{"compound": "C₁₄H₄₀N₆O₁₆", "space_group": "#2", "method": "r2SCAN+rVV10", "nearest-neighbour bond length d(H–O) [Å]": 0.97, "nearest-neighbour bond length d(H–N) [Å]": 1.03, "nearest-neighbour bond length d(C–H) [Å]": 1.09, "nearest-neighbour bond length d(C–O) [Å]": 1.24}
{"compound": "Li₃PrAs₂", "space_group": "#164", "method": "DFT-r2SCAN", "nearest-neighbour bond length d(Li–As) [Å]": 2.58, "shortest Li–Li bond length [Å]": 2.68, "nearest-neighbour bond length d(Pr–As) [Å]": 3.08}